{"formula": "ordered KI0.5Br0.5", "sg": "P4/mmm", "xc": "LDA", "remark": "doubtful", "directionally averaged hole effective mass (harmonic mean) [m₀]": 0.894}
{"formula": "SnGeSi2O8", "sg": "Imm2", "case": "-1% biaxial strain in the (001) plane", "xc": "PBEsol", "directionally averaged hole effective mass (harmonic mean) [m₀]": 1.277, "strain energy per atom [meV/atom]": 2.574, "average in-plane stress (tensile positive) [GPa]": -4.051}
{"formula": "Pb2SnTiO6", "sg": "Pmm2", "case": "[100]–[001] shear strain: +6.75%", "xc": "r2SCAN+rVV10", "remark": "doubtful", "directionally averaged hole effective mass (harmonic mean) [m₀]": 0.714}
{"formula": "ordered ScGa0.5Al0.5O3", "sg": "R3", "xc": "PBEsol", "remark": "doubtful", "directionally averaged hole effective mass (harmonic mean) [m₀]": 2.003}